We ran optB88-vdW//rev-vdW-DF2 on Co(CH<sub>2</sub>CHCH<sub>2</sub>)* + H* → Co* + CH<sub>3</sub>CHCH<sub>2</sub>* on Co/Si-terminated CoSi<sub>2</sub>(110) (remark: this method puts whole depositions too far uphill) and found that its surface reaction energy ΔE, each adsorbate in its own cell is -0.96 eV. When the reaction In(CH3)3(g) → In(CH3)2* + CH3* (dissociative adsorption; In(CH3)2 goes to the P atom and CH3 to the Ga atom) at two bonded surface atoms (bare Ga and bare P) on bare (110) face of GaP (periodic cell with a 1.25 nm² cross section) is calculated with rev-vdW-DF2//r²SCAN+rVV10 (remark: not checked against measurements), the E<sub>rxn</sub> of the product vs. separated reactants is -1.60 eV. When the reaction CH3N* → CH3* + N* on Ni/Si-terminated NiSi(010) (axes b < a < c) is calculated with optB88-vdW//rev-vdW-DF2 (remark: not checked against measurements), the surface reaction energy ΔE, each adsorbate in its own cell is -0.43 eV. We ran RPBE//rev-vdW-DF2 on the dissociation of adsorbed H<sub>2</sub>O into adsorbed OH and H on N(CH<sub>3</sub>)<sub>2</sub>-precovered Mo(110) (4.5 N(CH<sub>3</sub>)<sub>2</sub> per nm²) (simulation cell of 1.12 nm² in the surface plane) (remark: not checked against measurements) and found that its surface reaction energy ΔE, each adsorbate in its own cell is -1.07 eV. We ran optB88-vdW//rev-vdW-DF2 on the surface reaction CHC(O)O(ads) + O(ads) → CC(O)O(ads) + OH(ads) on Rh(100) (remark: not checked against measurements) and found that its surface reaction energy ΔE, each adsorbate in its own cell is 0.10 eV. We ran RPBE//rev-vdW-DF2 on SiH<sub>3</sub>CH<sub>3</sub>(ads) → CH<sub>3</sub>(ads) + SiH<sub>3</sub>(ads) on CoSi(100) (Co/Si termination, Co precoverage 20.5 nm⁻²) (simulation cell of 1.17 nm² in the surface plane) (remark: not checked against measurements; a pose with a barely broken bond is lower; an adsorbed state may be short-lived; it may split as it lands) and found that its surface reaction energy ΔE, each adsorbate in its own cell is -0.25 eV. When the dissociation of adsorbed CH<sub>3</sub>OH into adsorbed CH<sub>2</sub>OH and H on CH<sub>3</sub>-precovered Ru(0001) (5.9 CH<sub>3</sub> per nm²) (simulation cell of 1.02 nm² in the surface plane) is calculated with RPBE//rev-vdW-DF2 (remark: not checked against measurements), the surface reaction energy ΔE, each adsorbate in its own cell is -0.03 eV. We ran RPBE//r²SCAN+rVV10 on the reaction O-H* + O-Ti(C5Me5)(OMe)2* → (O)2Ti(C5Me5)(OMe)* + MeOH (later ligand exchange; following O-H* + Ti(C5Me5)(OMe)3 → O-Ti(C5Me5)(OMe)2* + MeOH; the grafted Ti is bonded to one O of the surface) on hydroxylated anatase TiO<sub>2</sub>(001) with 4.7 terminal OH/nm² (1.28 nm² slab cell) (remark: not checked against measurements) and found that its overall reaction energy, products separated is 0.06 eV, its reaction energy to the separated products at the best site found is -0.06 eV, its reaction energy to the adsorbed products, before desorption is 0.45 eV and its energy required to desorb the gaseous product is -0.39 eV. When the etch step *YF3 + *O + HF(g) + HF(g) → *YF3-F + *O-H + HF(g) (HF splitting its H-F bond over YF3 and O, with a second HF as the proton's relay) on fluorinated bixbyite Y<sub>2</sub>O<sub>3</sub>(111) (F: 9.3 nm⁻²) (periodic slab with a lateral area of 1.94 nm²) is calculated with rev-vdW-DF2//r²SCAN+rVV10 (remark: not checked against measurements; an adsorbed atom ends beneath the surface; the surface has many forms, and lower ones may exist), the E(separated products) − E(separated reactants) at the best site found is -0.56 eV. We ran rev-vdW-DF2 on bond scission in Ta(HI)(NH)I<sub>4</sub>* to give Ta(NH)I<sub>4</sub>* and HI* on the N-terminated ε-TaN(10-11) slab (remark: this method puts whole depositions too far uphill) and found that its surface reaction energy ΔE, each adsorbate in its own cell is -3.16 eV. When the reaction Si-CH3 + HBr → Si-Br + CH4 of one molecule with one Si-CH3 bond in hydrogenated amorphous silicon carbide (SiC:H) with 42% H (modelled as Si40C44H60) (at one 1.89 Å bond picked as typical, with the attacked Si bonded to 4 C, and the leaving C to 3 H and 1 Si at angles of 111°, 111° and 112° to the bond) is calculated with r²SCAN on r²SCAN+rVV10 geometries (remark: the same calculation in r2SCAN+rVV10 missed its lab check on reaction energies; the glass is a bond-switching model), the E(reacted glass) + E(gas-phase by-product) − E(pristine glass) − E(gas-phase reactant) is -1.26 eV. We ran r²SCAN+rVV10//rev-vdW-DF2 on HI* dissociation into H* and I* on the Si-terminated ZrSi<sub>2</sub> (021) slab, axes labelled so that c < a < b (remark: not checked against measurements) and found that its surface reaction energy ΔE, each adsorbate in its own cell is -2.20 eV.